According to DFT (PBEsol), layered hexagonal GaN alloyed with Mg and Sn (4.17% and 4.17% of the cation sublattice, respectively), flat layers imposed (no applied stress, one SQS realization with cell contents Ga₄₄Mg₂Sn₂N₄₈) (remark: not checked against measurements) has a unit-cell edge length a of 3.332 Å and a cell length c of 4.718 Å.
At the LAK on r²SCAN geometries level, an O atom (bonded to 3 In and 1 Ga; 3.21 Å from the defect) at interstitial H (charge +1; as a hydroxyl; nearest metals In at 2.5 Å, In at 2.6 Å, In at 2.8 Å, Ga at 2.8 Å and In at 3.1 Å) in amorphous In-Ga mixed oxide with a molar In-to-Ga ratio of 2:1 (remark: such values missed their lab check; a learned potential made the glass) shows a ¹⁷O quadrupolar coupling constant C_Q of 1.87 MHz.